Simulation summary

crystal & symmetry & theory & per-atom electron population of the occupied Ag(4d) states & band center ε_4d − E$_{VBM}$ of occupied Ag states [eV] & per-atom electron population of the occupied Sb(5s) states & band center ε_5s − E$_{VBM}$ of occupied Sb states [eV] & per-atom electron population of the occupied Sb(5p) states & per-atom electron population of the occupied Te(5s) states \\
\hline
SrAgSbTe$_{3}$ & P2$_{1}$/m, no. 11 & r2SCAN+rVV10 & 9.9 & -4.19 & 2.0 & -8.76 & 2.6 & 1.9 \\